First-principles data

Mg4NiSb [Immm]
functional: r²SCAN
remark: elastically unstable
crystallographic density D_x: 3.70 g/cm3

PbTiO4 [I41md]
functional: r²SCAN
crystallographic density D_x: 7.27 g/cm3

BaIn(AsO4)2 [C2/m]
functional: r²SCAN
crystallographic density D_x: 4.68 g/cm3

TaTi5 [#189]
functional: r²SCAN
remark: elastically unstable
crystallographic density D_x: 6.65 g/cm3

Zr2CrPt [P4/mmm]
functional: r²SCAN
crystallographic density D_x: 10 g/cm3

F2NiPt [#166]
functional: r2SCAN+U+rVV10
remark: elastically unstable
crystallographic density D_x: 8.47 g/cm3

AlHfPdPt [#216]
functional: r²SCAN
crystallographic density D_x: 12.9 g/cm3

Ni5AuZn4 [P4/mmm]
functional: r²SCAN
remark: elastically unstable
crystallographic density D_x: 10.4 g/cm3

La5Rh2Sn [I4/mcm]
functional: r²SCAN
crystallographic density D_x: 7.26 g/cm3

InNbO8P2 [#12]
functional: r²SCAN
crystallographic density D_x: 3.50 g/cm3

Al4Ga2O10 [#58]
functional: r²SCAN
crystallographic density D_x: 3.52 g/cm3

NiPt2 [#63]
functional: r²SCAN
crystallographic density D_x: 17.8 g/cm3

Ni2RuPdAl4 [R-3m]
functional: r²SCAN
crystallographic density D_x: 7.01 g/cm3

B4EuO12Sc3 [#15]
functional: r²SCAN
remark: elastically unstable
crystallographic density D_x: 3.98 g/cm3

La5NiPb3 [#193]
functional: r²SCAN
crystallographic density D_x: 7.87 g/cm3

CeErSe3 [#63]
functional: r2SCAN+rVV10
remark: 4f levels left out
crystallographic density D_x: 6.85 g/cm3
total magnetic moment without the Er 4f contribution: 1 μB per formula unit

tantalum pentoxide [#51]
functional: r²SCAN
crystallographic density D_x: 8.43 g/cm3
measured: Ta2O5 (orthorhombic): density = 8.02 g/cm³ (theoretical density)

La12Ni6Sr [#204]
functional: r²SCAN
crystallographic density D_x: 6.09 g/cm3

Ca2Ni4Sn3Ge [P-4m2]
functional: r²SCAN
crystallographic density D_x: 6.55 g/cm3

AgO12Ru3 [#161]
functional: r²SCAN
crystallographic density D_x: 2.95 g/cm3

BaCu2Sn2 [#139]
functional: r²SCAN
crystallographic density D_x: 6.97 g/cm3

Ag2AuGe [#216]
functional: r²SCAN
remark: elastically unstable
crystallographic density D_x: 11.4 g/cm3

GaMn2Ti5 [#139]
functional: r²SCAN
crystallographic density D_x: 5.81 g/cm3

Ba2Cu2Rh [#166]
functional: r2SCAN+rVV10
remark: elastically unstable
crystallographic density D_x: 5.59 g/cm3

Cu2LaMg [#194]
functional: r²SCAN
crystallographic density D_x: 5.78 g/cm3

BaCrO4Sr [#11]
functional: r2SCAN+U
crystallographic density D_x: 4.77 g/cm3

Bi2In5 [#12]
functional: r2SCAN+rVV10
crystallographic density D_x: 8.36 g/cm3

FeO6Sr2Ta [#225]
functional: r2SCAN+U
crystallographic density D_x: 6.69 g/cm3

Sr2ZnTaO6 [C2/m]
functional: r²SCAN
crystallographic density D_x: 6.82 g/cm3

Ca2Pt4AgGe3 [P-4m2]
functional: r²SCAN
remark: elastically unstable
crystallographic density D_x: 10.4 g/cm3

antimony thiophosphate [#11]
functional: r2SCAN+rVV10
crystallographic density D_x: 3.12 g/cm3

Rh2Ti3Zn [#123]
functional: r²SCAN
remark: elastically unstable
crystallographic density D_x: 7.70 g/cm3